DFT results

With an optimally tuned hybrid, we obtain for AlO3H3 (No. 19) a theoretical E_gap of 10.05 eV. Calculations on Sm10Te19 (No. 86) with DFT-HSE06 (remark: 4f levels left out) yield a theoretical E_gap of 0.14 eV.